Simulation summary

r2SCAN gives Tl₂Zr₄N₃ in R3̄m a D_calc of 9.27 g/cm3, a formation energy with respect to competing phases of 47 meV atom⁻¹, a cohesion energy of 5.90 eV atom⁻¹ and a D(E_F) of 0.36 per eV per atom.